Computed values

TiN (space group Fm-3m), kink in the step along [010] on the (100) surface, unreconstructed, (13 -1 3) kinked vicinal, kink-kink distance 6.3 Å, terrace width 9.1 Å, kink with an N deficit of 0.5 atoms versus crystal and terraces / GGA-PBEsol (remark: not checked against measurements) / formation energy of a kink at the midpoint of the elemental chemical-potential limits 748 meV